{"formula": "a-InGaZnO₄", "case": "Zn atom (bonded to 3 O and 1 H; to 5 O without the defect; 1.77 Å from the defect) at an O vacancy holding one H (charge -1; as H on metal; the missing O was bonded to 1 In, 1 Ga and 2 Zn; nearest metals Zn at 1.9 Å, Zn at 2.1 Å, In at 2.7 Å, Ga at 2.7 Å and Zn at 3.1 Å)", "xc": "LAK on r2SCAN geometries", "remark": "such values missed their lab check; a learned potential made the glass; metals trap two of the electrons, and in HSE06 such forms are almost never as stable as charge +1", "⁶⁷Zn NMR quadrupolar coupling parameter C_Q [MHz]": -31.2}
{"formula": "TaTiN₂", "sg": "I4₁/amd", "case": "Li substitutional on Ti (Li(Ti)), chemically ordered alloy", "xc": "optB86b-vdW on r2SCAN geometries", "remark": "not checked against measurements", "E_sol(Li), μ_Li = E_bulk(Li), μ_Ti = E_bulk(Ti) [eV]": 0.46}
{"formula": "one Mo atom on free-standing graphene with a divacancy whose 4 rim atoms are alternately substituted by N and O", "case": "at the relaxed adatom position", "xc": "r2SCAN+rVV10", "remark": "this method missed its lab check", "atom-to-midplane distance of the sheet [Å]": 0.64}
{"formula": "the CsCl-type IrAl(110) / 7.9 O atoms per nm² / CsCl-type IrAl(110) junction", "case": "listed from the bottom up, close-packed rows parallel", "xc": "PBEsol+SOC + Landauer transport", "remark": "the same calculation in r2SCAN missed its lab check on sharp joins of pure metals; an idealized interface; a lower structure may exist", "area-specific resistance [fΩ m²]": 10.7, "mean electron reflectivity [%]": 76.4, "ballistic Landauer conductance per unit area [×10¹⁵ S/m²]": 0.07113}